Simulation summary

- initially bare Si(100), with buckled dimers (p(2×2)), then modified (added Cl: 1.7 per nm²), recoil ejection of Cl from the surface, kick along the outward normal to the Cl atom, which has 1 Cl-Si bond to the surface and is outermost, 1.18 nm² cell at 0 K: r2SCAN molecular dynamics (remark: not checked against measurements) outward kinetic energy left to the Cl once it has escaped (estimated after a recoil of 5.063 eV) 0.06 eV, outward kinetic energy left to the Cl once it has escaped (estimated after a recoil of 6.027 eV) 1.33 eV
- zinc-blende SiGe, Mn replacing Si, ordered compound, not a random alloy, M_tot(q = +1) = 2 μB, M_tot(q = 0) = 3 μB: DD-r2SCAN (remark: may be a broken-symmetry spin state) transition level above valence band (+1/0) 0.11 eV, transition level below conduction band (+1/0) 0.99 eV
- InGaZnO4 (IGZO) (space group P2/m), Sn–N defect pair (Sn_{In}–N_{O}), Ga and Zn arranged in rows, 0 charge state, on the O site bonded to 1 Ga at 1.94 Å and 3 In at 2.21–2.23 Å and the In site bonded to 6 O at 2.17–2.23 Å: r2SCAN meta-GGA Bader charge of O (one atom 3.4 Å from the defect's centre) -1.31 e, Bader charge of In (mean over 2 atoms 3.5 Å from the defect's centre) 1.94 e, Bader charge of O (mean over 2 atoms 3.7 Å from the defect's centre) -1.30 e, Bader charge of In (mean over 2 atoms 4.2 Å from the defect's centre) 1.94 e, Bader charge of O (one atom 4.8 Å from the defect's centre) -1.30 e
- amorphous InGaZnO_x (In/Ga/Zn molar ratio 4/2/3), In atom (neighbours O at 2.02, 2.13, 2.17, 2.26 and 2.31 Å; H at 1.92 Å; nearest metal Ga at 3.10 Å; 1.92 Å from the defect) at an O vacancy holding one H (charge +1; as H on metal; the missing O was bonded to 3 In and 1 Zn; nearest metals In at 2.1 Å, In at 2.3 Å, Zn at 2.3 Å, In at 2.4 Å and Zn at 3.2 Å): HSE06 on r2SCAN geometries (remark: such values missed their lab check, which had only other elements; a learned potential made the glass) quadrupole coupling C_Q of ¹¹⁵In 247 MHz, field-gradient asymmetry η 0.77
- α-cristobalite SiO2(101) with 4.9 Q3 silanols (single Si-OH) per nm², reaction O-H* + GaMe3 → O-GaMe2* + CH4 (first ligand exchange), 1.63 nm² surface cell: HSE06-D3(BJ)//r2SCAN+rVV10 (remark: not checked against measurements) adsorption energy before reaction (negative if bound) -0.83 eV, reaction energy (from the separated reactants to the separated products) -1.44 eV, reaction energy (from the separated reactants to the separated products, at the best site found) -1.70 eV, reaction energy (from the separated reactants to the adsorbed products, before desorption) -1.63 eV, desorption energy of the gaseous product 0.19 eV
- bare (0001)-oriented cobalt surface, ordered monolayer of the carboxylic acid C9H18O2 (R-COOH → RCOO* + ½ H2, R = octyl), grafting density 4.76 molecules/nm², 1 per simulation cell: optB88-vdW on rev-vdW-DF2 geometries (remark: not checked against measurements; uncertain by about 0.2 μB) change in the ferromagnetic slab's spin moment on coating -0.1 μB per molecule
- β-Si3N4(0001) surface with 6.0 NH2 and 6.0 NH groups per nm², C atom (in C7H9Ru; bonded to 2 H and 2 C) of the adsorbed product of the step N-H* + Ru(EtCp)2 → N-Ru(EtCp)* + EtCpH, adsorption density 0.67 nm⁻²: r2SCAN ΔSCF on r2SCAN+rVV10 geometries (remark: its lab check passed, but had no case like this; the product may have lower forms) core-level C 1s binding energy (from the vacuum level of the adsorbate-free surface, calibrated to one measured line) 289.38 eV
- LaSi2 (space group I41/amd), 0.2 at.% excess La: r2SCAN + transition-state theory with r2SCAN vibrations (remark: this method missed its lab check on diffusion in compounds; leaves out a mechanism that could be faster; a lower path may exist) Arrhenius activation energy at 300 °C of the net-transport (not tracer) diffusivity of Si (along c) 0.65 eV, log10 of the net-transport (not tracer) diffusivity of Si in cm²/s at 100 °C (along c) -12.6, log10 of the net-transport (not tracer) diffusivity of Si in cm²/s at 300 °C (along c) -9.6, log10 of the net-transport (not tracer) diffusivity of Si in cm²/s at 400 °C (along c) -8.7, prefactor of the net-transport (not tracer) diffusivity of Si (along c) 0.0001 cm²/s, activation volume of the net-transport (not tracer) diffusivity of Si (along c) -0.16 atomic volumes